Computed values

We ran r2SCAN on hexagonal B6 Mg2 Mo1 [P6/mmm] and found that its mean atoms-in-molecules (AIM) charge on Mg is 1.69 e, its mean atoms-in-molecules (AIM) charge on Mo is 1.00 e and its mean atoms-in-molecules (AIM) charge on B is -0.73 e.